{"compound": "CH2CHCHC/Ni(111)", "method": "rev-vdW-DF2", "smallest bond length between C of the adsorbate and Ni of the surface [Å]": 1.83, "longest C-C bond length in the adsorbate [Å]": 1.46, "length of the longest C-H bond within the adsorbed species [Å]": 1.11}
{"compound": "c-Si", "system": "pair made of an interstitial Li atom and B at a substitutional site, charge 0, atom: Si with 1 B at 2.13 Å, 3 Si at 2.37 to 2.44 Å and 1 Li at 2.55 Å, 2.1 Å from the defect", "method": "r2SCAN ΔSCF", "remark": "such values missed their lab check; one k-point can split like atoms by about 0.3 eV; the frozen core may make Si's shifts 10 to 20% too large", "Si 2p binding energy shift with respect to the pristine bulk [eV]": 0.12, "initial-state component of the silicon 2p XPS chemical shift, referenced to the defect-free host [eV]": 0.12, "final-state contribution to the Si 2p core-level shift relative to the perfect crystal [eV]": 0.00}
{"compound": "4H-SiC", "space_group": "P63mc", "system": "Pt on Si's site, in its lowest form at each charge", "method": "r2SCAN meta-GGA", "remark": "the spin is unsure; not checked against measurements", "minimum principal component of the elastic dipole tensor for q = 0 (positive = expansive) [eV]": 4.7, "P2 (q = 0), elastic dipole tensor eigenvalue with P1 ≤ P2 ≤ P3 (positive for expansion) [eV]": 12.3, "largest eigenvalue of the defect force-dipole tensor at charge 0 (positive when the defect expands the lattice) [eV]": 12.7}
{"compound": "cubic BAs", "space_group": "F-43m", "system": "W substituting for B", "method": "HSE06 hybrid DFT", "minimum W–B interatomic distance in charge state +1 [Å]": 2.10, "displacement of W from the lattice site in charge state +1 [Å]": 2.05, "minimum W–B interatomic distance in charge state 0 [Å]": 2.10, "displacement of W from the lattice site in charge state 0 [Å]": 2.03, "minimum W–B interatomic distance in charge state -1 [Å]": 2.11, "displacement of W from the lattice site in charge state -1 [Å]": 2.07}
{"compound": "amorphous InGaZnO4", "system": "Ga atom (with a share of the trapped electrons; neighbours O at 1.86, 1.87 and 1.99 Å; nearest metal Zn at 2.34 Å; 3.66 Å from the defect) at interstitial H (charge -1; as a hydroxyl; nearest metals Zn at 2.4 Å, Zn at 2.5 Å, Zn at 2.6 Å, In at 2.6 Å and Ga at 2.8 Å)", "method": "HSE06 on r2SCAN geometries", "remark": "such values missed their lab check; a learned potential made the glass; it may ionize in a larger cell; metals trap two of the electrons, and in HSE06 such forms are almost never as stable as charge +1", "nuclear quadrupole coupling constant C_Q of ⁷¹Ga [MHz]": 27.3, "asymmetry parameter of the nuclear quadrupole interaction": 0.46}
{"compound": "the reaction SiClF* → SiF* + Cl* on Si-terminated CoSi2(111)", "method": "optB88-vdW//rev-vdW-DF2", "remark": "not checked against measurements", "reaction energy at infinite separation of the adsorbed species [eV]": 0.26}
{"compound": "an isolated pair of neutral Be and Fe atoms", "system": "lowest electronic state found, classical scattering by the repulsive part of the potential, by centre-of-mass energy", "method": "scalar-relativistic ωB97M-V", "remark": "not checked against measurements", "momentum-transport cross section for collisions at 100 eV [Å²]": 1.63, "momentum-transport cross section for collisions at 300 eV [Å²]": 0.880, "momentum-transport cross section for collisions at 1000 eV [Å²]": 0.367, "momentum-transport cross section for collisions at 3000 eV [Å²]": 0.145}
{"compound": "amorphous In-Ga-Zn oxide (In:Ga:Zn = 1:3:6)", "system": "Zn atom (bonded to 4 O; to 5 O without the defect; 3.29 Å from the defect) at an O vacancy (charge +2; the missing O was bonded to 1 Ga and 3 Zn; nearest metals Ga at 2.1 Å, Zn at 2.4 Å, Zn at 2.4 Å, Zn at 2.6 Å and Zn at 2.9 Å)", "method": "LAK on r2SCAN geometries", "remark": "such values missed their lab check; a learned potential made the glass; includes a lasting rearrangement of the glass", "⁶⁷Zn quadrupole coupling constant (C_Q) [MHz]": 5.5}
{"compound": "cubic SrTiO3", "system": "interstitial Na atom, chemical potentials referenced to the elemental phases", "method": "r2SCAN with HSE06 band edges", "remark": "a lower state may be missing; not checked against measurements", "formation energy with the Fermi level at midgap [eV]": 1.61, "ground-state defect charge for EF − EV = Eg/2 [e]": 1}
{"compound": "adsorbate-free Rh (111) facet", "system": "Cl atom (in CH3Cl2Si; bonded to Si, and to Rh of the surface; one of 2 alike) of reacted SiMeCl3 (split into CH3Cl2Si (on Rh) and Cl (on Rh)), adsorption density 1.01 nm⁻²", "method": "PBEsol ΔSCF on r2SCAN+rVV10 geometries", "remark": "not checked against measurements; other products may be lower", "core-level Cl 2p3/2 binding-energy shift (relative to Cl bonded to Si in gaseous SiMeCl3, after adding the adsorbate-free surface's work function) [eV]": -1.93}
{"compound": "freestanding Hf0.5Zr0.5O2 membrane with (101) faces and 8 cation layers, derived from the polar oIII polymorph (Pca2_1)", "system": "polarization along c, alternating Hf and Zr planes, 1 O replaced by NH per 37 Å² cell on each surface", "method": "one-shot HSE06 on r2SCAN+rVV10 orbitals and geometries", "remark": "not checked against measurements", "E_rel of the parent crystal (reference: bulk monoclinic P21/c) [meV per cation]": 66.1}
{"compound": "initially bare Al(111), after adsorbing 3.6 H per nm²", "system": "removal of one surface atom as AlH(g), 0.83 nm² cell", "method": "rev-vdW-DF2//r2SCAN+rVV10", "remark": "not checked against measurements; an upper bound", "ΔE_rem (minimum over sites found, any ligands supplied by the surface) [eV]": 2.75}
{"compound": "gaseous W(CO)5(NCMe)", "system": "name: (acetonitrile)pentacarbonyltungsten", "method": "r2SCAN-D4//ωB97X-D3(BJ)", "remark": "not checked against measurements", "IE_v [eV]": 7.58, "adiabatic ionization energy (AIE) [eV]": 7.54, "vertical electron affinity (VEA) [eV]": 0.49, "EA (adiabatic, anion made up of loosely associated fragments) [eV]": 1.18, "anion VDE (anion is a weakly bound complex of fragments) [eV]": 2.85}
{"compound": "rutile TiO2 with 1 Ti replaced by Si in a supercell of 8 formula units", "system": "fully strained epitaxial (101) film on SnO2, P1 phase, ideal rutile axes", "method": "DFT-LDA", "remark": "the same calculation in r2SCAN+rVV10 missed its lab check; the cell is polar, so this may be a frozen ferroelectric's response; r2SCAN+rVV10 missed a lab check of how strain shifts anatase's soft mode; undoped rutile TiO2 comes out much too soft", "soft-mode frequency along the a axis [cm⁻¹]": 93, "soft-mode frequency (E ∥ b) [cm⁻¹]": 67, "soft-mode frequency (E ∥ c) [cm⁻¹]": 116, "fraction of the a-axis ionic permittivity due to the soft mode": 0.24, "relative weight of the soft mode in the phonon part of the permittivity (E ∥ b)": 0.28, "relative weight of the soft mode in the phonon part of the permittivity (E ∥ c)": 0.26}
{"compound": "monoclinic HfO2", "space_group": "P21/c", "system": "interstitial Mo atom, charge +3, spin 1/2, about C1 symmetry, nucleus: Hf with 7 O at 2.06 to 2.21 Å, 2.89 Å from the atom with the most spin", "method": "HSE06 hybrid DFT", "remark": "hardly checked against measurements for such a metal; the isotropic part lacks core polarization", "principal component of A(¹⁷⁷Hf) with the smallest absolute value [MHz]": -3.84, "¹⁷⁷Hf principal hyperfine coupling constant (middle by magnitude) [MHz]": -9.21, "¹⁷⁷Hf A-tensor eigenvalue of largest magnitude [MHz]": -10.8}
{"compound": "gas-phase ion-pair formation e⁻ + Mo(MeCp)(CO)2(NO) → Mo(MeCp)(CO)2⁺ + NO⁻ + e⁻", "method": "PBE0-D3(BJ)//ωB97X-D3(BJ)", "remark": "not checked against measurements; a ground state's spin is unsure", "thermodynamic threshold energy at 0 K [eV]": 10.06}